{"formula": "NaLuTe2", "sg": "R-3m", "xc": "r2SCAN+rVV10", "net spin moment [μ_B/atom]": 0.0}
{"formula": "Ca5AuBi3", "sg": "P63/mcm", "xc": "r²SCAN", "net spin moment [μ_B/atom]": 0.0}
{"formula": "NiTiTa2O8", "sg": "Cmm2", "xc": "PBE", "net spin moment [μ_B/atom]": 0.0}
{"formula": "LaPtIn", "sg": "P-62m", "xc": "r2SCAN+rVV10", "net spin moment [μ_B/atom]": 0.0}
{"formula": "Lu2InN3", "sg": "P-3m1", "xc": "r²SCAN", "net spin moment [μ_B/atom]": 0.0}
{"formula": "Ca2AsI", "sg": "R-3m", "xc": "HSEsol", "net spin moment [μ_B/atom]": 0.0}
{"formula": "barium zincate (BaZnO2)", "sg": "P3121", "xc": "r2SCANh", "net spin moment [μ_B/atom]": 0.0}
{"formula": "(NH4)2B4O7·H2O", "sg": "Fdd2", "xc": "r2SCAN+rVV10", "net spin moment [μ_B/atom]": 0.0}
{"formula": "marcasite-type osmium dinitride", "xc": "PBE", "net spin moment [μ_B/atom]": 0.0}
{"formula": "Li2Pd2Sn", "sg": "P-3m1", "xc": "r²SCAN", "net spin moment [μ_B/atom]": 0.0}
{"formula": "AcCrAsH", "sg": "P4/nmm", "xc": "r²SCAN", "net spin moment [μ_B/atom]": 0.0}
{"formula": "ScZrN2", "sg": "P4/mmm", "xc": "PBEsol", "net spin moment [μ_B/atom]": 0.0}
{"formula": "Hf3Ni3SbAs3", "sg": "R3c", "xc": "r²SCAN", "net spin moment [μ_B/atom]": 0.0}
{"formula": "ZnCo2MnO4", "sg": "Pmn21", "xc": "r2SCAN+U+rVV10", "net spin moment [μ_B/atom]": 0.1}
{"formula": "CsNaH2", "sg": "C2/c", "xc": "r²SCAN", "net spin moment [μ_B/atom]": 0.0}
{"formula": "Zr3Co4Sn", "sg": "I41/amd", "xc": "r²SCAN", "net spin moment [μ_B/atom]": 0.5}